DFT results

Bi2Cu2ZrO4Se2 (space group I4/mmm)
functional: r2SCAN meta-GGA
electron density of states mass: 0.24 m_e
effective density of conduction states at 300 K: 3e+18 per cm³
distance to the next conduction band: 0.84 eV
hole mass: 0.90 m_e
hole density of states mass: 3.0 m_e
effective density of valence states at 300 K: 1.3e+20 per cm³

rhombohedral CoPtGe4 (space group R-3m)
functional: r2SCAN meta-GGA
mean Bader charge (Co): -0.31 e
mean Bader charge (Pt): -1.03 e
mean Bader charge (Ge): 0.34 e

YPdPt4 (space group P-6m2)
functional: r2SCAN meta-GGA
permittivity at 633 nm (ε1): -9.0
permittivity at 633 nm (ε2): 21

cubic TiCuAuIn (space group F-43m)
functional: r2SCAN meta-GGA
unscreened plasma energy of free electrons: 3.76 eV
lowest plasmon: 12.66 eV
sunlight absorbed by an opaque piece: 51 %
daylight through a 10 nm film: 34 %
mean interband ε2 from 800 to 2500 nm: 24